First-principles data

We ran HSEsol on bcc elemental antimony (at a pressure of 2 GPa) and found that its electronic density of states near the Fermi level (within about 0.2 eV) is 0.504 states/eV per atom and its average vF is 17.26 10⁵ m/s.
When Fe₂Sn [P-3m1] is calculated with PBEsol, the magnetic moment is 1.24 μB per atom.